Crystal  Symmetry  Method  Remark  Enthalpy of mixing ΔH_mix from the Cmmm end members Fe4PtNi and Fe4PtPd [meV atom⁻¹]
Fe8Pt2NiPd  C2/m  r2SCAN  doubtful: it includes the strain energy of another functional's geometry  9.400